Calculated properties

* methylated amorphous SiO2 (a model of SiOCH), with 2.8 Si-CH3 and 1.4 OH per nm², GeCl4 adsorbed, 1.45 nm² cell, gas at 10 Pa: transition-state theory on ωB97M-V//r²SCAN+rVV10 (remark: not checked against measurements; one patch of a glass that a learned potential made; the slab may have a lower form) log10 θeq of the intact molecule at 250 °C, neglecting reactions -7.7